Simulation summary

When Mg on Ga's site next to Zn on Ga's site in beta-Ga2O3 (space group C2/m) (charge -1, spin 1/2, on the Ga site with 4 O at a mean 1.84 Å and the Ga site with 6 O at a mean 2.00 Å, about C1 symmetry, nucleus: O with 3 Ga at 1.86 to 1.99 Å, 2.53 Å from the atom with the most spin) is calculated with DD-PBE0 on HSE06 geometries, the ¹⁷O A_iso is -30.2 MHz, the electron–nuclear dipolar coupling constant T for ¹⁷O (A∥ = A_iso + 2T) is -20.6 MHz, the C_Q(¹⁷O) is 3.69 MHz and the net unpaired spin inside the atomic Voronoi polyhedron is 0.116 electrons.

We ran PBEsol on HSE06 geometries on Sc on Mg's site next to a vacancy of Mg in MgO (space group Fm-3m) (charge +1, spin 1, about C2v symmetry, nucleus: O with 6 Mg at 2.06 to 2.13 Å, 2.94 Å from the atom with the most spin, mean of 2 alike) (remark: HSE06, which gave the structure, may spread the hole too far) and found that its ¹⁷O A_iso is -0.35 MHz, its electron–nuclear dipolar coupling constant T for ¹⁷O (A∥ = A_iso + 2T) is -2.78 MHz, its C_Q(¹⁷O) is -0.54 MHz and its net unpaired spin inside the atomic Voronoi polyhedron is 0.036 electrons.

When the N–Ta complex (N_{O}–Ta_{Hf}) in monoclinic HfO₂ (charge -1, spin 1/2, on the O site with 4 Hf at a mean 2.20 Å, about C1 symmetry, nucleus: O with 2 Hf at 2.03 to 2.12 Å and 1 Ta at 2.09 Å, 2.09 Å from the atom with the most spin) is calculated with DD-PBE0 on HSE06 geometries, the ¹⁷O A_iso is 4.25 MHz, the electron–nuclear dipolar coupling constant T for ¹⁷O (A∥ = A_iso + 2T) is -2.07 MHz and the net unpaired spin inside the atomic Voronoi polyhedron is 0.029 electrons.

We ran DD-PBE0 on HSE06 geometries on the La–La complex (La_{Hf}–La_{Hf}) in tetragonal HfO₄Si (space group I4₁/amd, No. 141) (charge -1, spin 1/2, about C2h symmetry, nucleus: O with 1 Si at 1.61 Å, 1 Hf at 2.16 Å and 1 La at 2.27 Å, 4.18 Å from the atom with the most spin, mean of 2 alike) and found that its ¹⁷O A_iso is -7.83 MHz, its electron–nuclear dipolar coupling constant T for ¹⁷O (A∥ = A_iso + 2T) is -8.07 MHz and its net unpaired spin inside the atomic Voronoi polyhedron is 0.046 electrons.

We ran PBEsol on HSE06 geometries on Zr-site Mn in baddeleyite (O₂Zr) (charge +1, spin 2, about C1 symmetry, nucleus: O with 1 Mn at 1.89 Å and 3 Zr at 2.19 to 2.32 Å, 1.89 Å from the atom with the most spin) and found that its ¹⁷O A_iso is 1.08 MHz, its electron–nuclear dipolar coupling constant T for ¹⁷O (A∥ = A_iso + 2T) is 2.11 MHz, its C_Q(¹⁷O) is -3.69 MHz and its net unpaired spin inside the atomic Voronoi polyhedron is 0.025 electrons.

We ran HSE on Ti-site Pd in tetragonal O₃SrTi (charge -1, spin 1/2, about C1 symmetry, nucleus: O with 1 Ti at 1.94 Å, 1 Pd at 1.99 Å and 4 Sr at 2.62 to 2.89 Å, 1.99 Å from the atom with the most spin) (remark: some of the distortion may be the host's own) and found that its ¹⁷O A_iso is -15.7 MHz, its electron–nuclear dipolar coupling constant T for ¹⁷O (A∥ = A_iso + 2T) is -2.53 MHz, its C_Q(¹⁷O) is -6.09 MHz, its asymmetry parameter of the electric-field-gradient (EFG) tensor is 0.02, its net unpaired spin inside the atomic Voronoi polyhedron is 0.011 electrons and its site-projected net spin of s character (PAW sphere) is 0.002 electrons.

When Al-site Au in alpha-Al₂O₃ (charge 0, spin 1, about C3 symmetry, nucleus: O with 4 Al at 1.85 to 1.97 Å, 4.75 Å from the atom with the most spin, mean of 3 alike) is calculated with HSE, the ¹⁷O A_iso is -1.71 MHz, the electron–nuclear dipolar coupling constant T for ¹⁷O (A∥ = A_iso + 2T) is -0.85 MHz, the C_Q(¹⁷O) is 2.60 MHz, the asymmetry parameter of the electric-field-gradient (EFG) tensor is 0.47, the net unpaired spin inside the atomic Voronoi polyhedron is 0.009 electrons and the p contribution to the site's PAW-sphere spin magnetisation is 0.007 electrons.

When Sn-site Hg in tetragonal rutile O₂Sn (charge -1, spin 1/2, about C2h symmetry, nucleus: O with 3 Sn at 2.05 to 2.08 Å, 4.69 Å from the atom with the most spin, mean of 2 alike) is calculated with PBEsol on HSE06 geometries, the ¹⁷O A_iso is -11.1 MHz, the electron–nuclear dipolar coupling constant T for ¹⁷O (A∥ = A_iso + 2T) is -3.65 MHz, the C_Q(¹⁷O) is 6.54 MHz and the net unpaired spin inside the atomic Voronoi polyhedron is 0.022 electrons.

We ran HSE on the Ge–K complex (Ge_{Si}–Kᵢ) in alpha-quartz O₂Si (charge 0, spin 1/2, about C1 symmetry, nucleus: O with 1 Si at 1.59 Å, 1 Ge at 1.90 Å and 1 K at 2.56 Å, 1.9 Å from the atom with the most spin) (remark: this charge is never the stable one) and found that its ¹⁷O A_iso is -150 MHz, its electron–nuclear dipolar coupling constant T for ¹⁷O (A∥ = A_iso + 2T) is -25.9 MHz, its C_Q(¹⁷O) is -4.37 MHz, its asymmetry parameter of the electric-field-gradient (EFG) tensor is 0.85, its net unpaired spin inside the atomic Voronoi polyhedron is 0.166 electrons and its site-projected net spin of s character (PAW sphere) is 0.017 electrons.

When the Ca–H complex (Ca_{Y}–Hᵢ) in cubic O₃Y₂ (charge -1, spin 1/2, on the Y site with 6 O at a mean 2.28 Å, about C1 symmetry, nucleus: O with 1 H at 2.09 Å, 3 Y at 2.24 to 2.32 Å and 1 Ca at 2.38 Å, 2.09 Å from the atom with the most spin) is calculated with DD-PBE0 on HSE06 geometries (remark: this charge is never the stable one), the ¹⁷O A_iso is -48.9 MHz, the electron–nuclear dipolar coupling constant T for ¹⁷O (A∥ = A_iso + 2T) is -33.2 MHz, the C_Q(¹⁷O) is -3.19 MHz and the net unpaired spin inside the atomic Voronoi polyhedron is 0.202 electrons.

We ran r2SCAN on HSE06 geometries on the La–H complex (La_{Zr}–Hᵢ) in zircon-type O₄SiZr (charge +2, spin 1, about C1 symmetry, nucleus: O with 1 Si at 1.64 Å and 1 Zr at 2.09 Å, 6.8 Å from the atom with the most spin) (remark: the defect's images may have set the spin's place; in a test radical the isotropic part was over 25% off the all-electron value) and found that its ¹⁷O A_iso is -42.7 MHz and its electron–nuclear dipolar coupling constant T for ¹⁷O (A∥ = A_iso + 2T) is -38.7 MHz.

When the Sc–Sr complex (Sc_{Hf}–Sr_{Hf}) in hafnium zirconium oxide (HfZrO₄) (space group Pc, No. 7) (polar orthorhombic phase, Hf and Zr in alternate (001) planes, charge 0, spin 1/2, about C1 symmetry, nucleus: O with 1 O at 2.08 Å, 2 Zr at 2.19 to 2.32 Å and 2 Hf at 2.20 to 2.25 Å, 2.08 Å from the atom with the most spin) is calculated with DD-PBE0 on HSE06 geometries (remark: a lower, rearranged state exists), the ¹⁷O A_iso is -69.3 MHz, the electron–nuclear dipolar coupling constant T for ¹⁷O (A∥ = A_iso + 2T) is -57.3 MHz, the C_Q(¹⁷O) is -5.29 MHz and the net unpaired spin inside the atomic Voronoi polyhedron is 0.347 electrons.

We ran DD-PBE0 on HSE06 geometries on the Hf–N complex (Hf_{La}–N_{O}) in hexagonal La₂O₃ (space group P-3m1, No. 164) (charge +1, spin 1/2, on the O site with 6 La at a mean 2.73 Å, about C1 symmetry, nucleus: O with 1 Hf at 2.12 Å and 3 La at 2.47 to 2.58 Å, 2.63 Å from the atom with the most spin) (remark: this charge is never the stable one) and found that its ¹⁷O A_iso is -21.6 MHz, its electron–nuclear dipolar coupling constant T for ¹⁷O (A∥ = A_iso + 2T) is -13.0 MHz, its C_Q(¹⁷O) is -1.15 MHz and its net unpaired spin inside the atomic Voronoi polyhedron is 0.077 electrons.

We ran PBEsol on HSE06 geometries on Zn-site Mo in wurtzite OZn (space group P6₃mc, No. 186) (charge +2, spin 1, about C3v symmetry, nucleus: O with 1 Mo at 1.91 Å and 3 Zn at 2.05 to 2.13 Å, 1.91 Å from the atom with the most spin, mean of 3 alike) and found that its ¹⁷O A_iso is 0.46 MHz, its electron–nuclear dipolar coupling constant T for ¹⁷O (A∥ = A_iso + 2T) is -5.13 MHz, its C_Q(¹⁷O) is 2.32 MHz and its net unpaired spin inside the atomic Voronoi polyhedron is 0.070 electrons.

When Ti-site Mo in rutile (O₂Ti) (charge +1, spin 1/2, about Cs symmetry, nucleus: O with 1 Mo at 1.79 Å and 2 Ti at 2.15 Å, 1.79 Å from the atom with the most spin) is calculated with r2SCAN on HSE06 geometries (remark: its structure isn't quite that of the measured centre; in a test radical the isotropic part was over 25% off the all-electron value), the ¹⁷O A_iso is 5.24 MHz and the electron–nuclear dipolar coupling constant T for ¹⁷O (A∥ = A_iso + 2T) is 2.09 MHz.